{"compound": "beta-FeSe", "space_group": "P4/nmm", "system": "on the lattice of FeTe", "method": "DFT-LDA", "D(E) averaged from about 0.2 eV below to about 0.2 eV above EF [states/eV per atom]": 0.755, "⟨vF⟩ [10⁵ m/s]": 2.455}
{"compound": "WCrGe2Si2", "space_group": "Amm2", "system": "-1% biaxial strain in the (100) plane", "method": "DFT-LDA", "remark": "doubtful", "D(E) averaged from about 0.2 eV below to about 0.2 eV above EF [states/eV per atom]": 0.149}
{"compound": "BaPd2As2", "space_group": "C2/m, no. 12", "system": "in the BaNi2As2 lattice", "method": "AM05", "D(E) averaged from about 0.2 eV below to about 0.2 eV above EF [states/eV per atom]": 0.737}
{"compound": "Ta2WMo2", "space_group": "Fmmm, no. 69", "system": "-1.5% equibiaxial strain in (001)", "method": "GGA-PBEsol", "D(E) averaged from about 0.2 eV below to about 0.2 eV above EF [states/eV per atom]": 0.534, "strain energy [meV atom⁻¹]": 9.842, "direction-averaged in-plane stress σip (positive for tension) [GPa]": -6.448}
{"compound": "chromium(III) telluride", "space_group": "R-3, no. 148", "system": "uniaxial [0001] strain of +3.6%, laterally clamped", "method": "GGA-PBEsol", "remark": "doubtful", "D(E) averaged from about 0.2 eV below to about 0.2 eV above EF [states/eV per atom]": 0.301, "spin polarisation in the vicinity of the Fermi level [%]": 44.61}
{"compound": "Fe3Co2Mn", "space_group": "P4/mmm, no. 123", "method": "GGA-PBE", "D(E) averaged from about 0.2 eV below to about 0.2 eV above EF [states/eV per atom]": 0.891, "spin polarisation in the vicinity of the Fermi level [%]": 3.69, "largest atomic spin magnetic moment [μB]": 2.756}
{"compound": "4H-gold", "space_group": "P6_3/mmc, no. 194", "method": "DFT-LDA", "D(E) averaged from about 0.2 eV below to about 0.2 eV above EF [states/eV per atom]": 0.280}
{"compound": "CuNi7", "space_group": "Fm-3m, no. 225", "method": "revPBE", "D(E) averaged from about 0.2 eV below to about 0.2 eV above EF [states/eV per atom]": 1.322, "spin polarisation in the vicinity of the Fermi level [%]": -73.29, "largest atomic spin magnetic moment [μB]": 0.621}
{"compound": "MoIn4", "space_group": "Immm, no. 71", "system": "under an applied pressure of 2 GPa", "method": "DFT-LDA", "D(E) averaged from about 0.2 eV below to about 0.2 eV above EF [states/eV per atom]": 0.737, "spin polarisation in the vicinity of the Fermi level [%]": -10.32, "largest atomic spin magnetic moment [μB]": 0.758}
{"compound": "TiMoRu3Ir3", "space_group": "P4mm, no. 99", "system": "in the TiMoRu3Ni3 lattice", "method": "vdW-DF2", "D(E) averaged from about 0.2 eV below to about 0.2 eV above EF [states/eV per atom]": 0.841}
{"compound": "NbTaRuCo5", "space_group": "Pmm2, no. 25", "system": "under an applied pressure of 5 GPa", "method": "r²SCAN", "D(E) averaged from about 0.2 eV below to about 0.2 eV above EF [states/eV per atom]": 0.778}
{"compound": "TiWN", "space_group": "P3m1, no. 156", "system": "uniaxial strain ε = +3% along [0001]", "method": "GGA-PBE", "D(E) averaged from about 0.2 eV below to about 0.2 eV above EF [states/eV per atom]": 0.480, "⟨vF⟩ [10⁵ m/s]": 4.971, "strain energy [meV atom⁻¹]": 10.92, "σ_uniaxial (tensile > 0) [GPa]": 9.072}